{"formula": "ZnO", "case": "complex formed by N at the O position and a Zn monovacancy, charge +1, spin 1, about C1 symmetry, nucleus: Zn with 3 O at 1.92 to 1.94 Å and 1 N at 2.16 Å, 2.16 Å from the atom with the most spin", "xc": "PBEsol on HSE06 geometries", "⁶⁷Zn quadrupolar coupling constant C_Q [MHz]": 30.5, "net spin within the atom's Voronoi cell [electrons]": 0.066}